Calculated properties

ordered CdSnS0.5Te1.5 (Pmmm, no. 47) / AM05 / formation enthalpy -0.29 eV atom⁻¹
Pt2NbW (Cmmm, no. 65) / HSE (remark: doubtful: it includes the strain energy of another functional's geometry) / formation enthalpy -0.49 eV atom⁻¹
Ru4Zr2NbGe2Si2 (Immm, no. 71) / PET-OMAD-S (machine-learned potential) / formation enthalpy -0.68 eV atom⁻¹
Sc5C (R-3m, no. 166) / GGA-PBEsol / formation enthalpy -0.21 eV atom⁻¹
Sn3Si3C4Ge2 (Cm) / r²SCAN / formation enthalpy 0.51 eV atom⁻¹
NaCaYF6 (P3) / r²SCAN / formation enthalpy -4.12 eV atom⁻¹
Al3Ir4Ti (P4/mmm, no. 123) / GGA-PBEsol / formation enthalpy -0.94 eV atom⁻¹
Ag2InGaSe4 (I-4) / GGA-PBEsol / formation enthalpy -0.30 eV atom⁻¹
C18H10I2N2 (P21/c, no. 14) / SCAN (remark: doubtful: it includes the strain energy of another functional's geometry) / formation enthalpy -0.03 eV atom⁻¹
MgBeSe2 (I-42d) / BEEF-vdW / formation enthalpy -0.99 eV atom⁻¹
Cd6SSe3Te2 (P3m1, no. 156) / r²SCAN / formation enthalpy -0.55 eV atom⁻¹
CsHgTlCl6 (P312) / GGA-PBEsol / formation enthalpy -1.03 eV atom⁻¹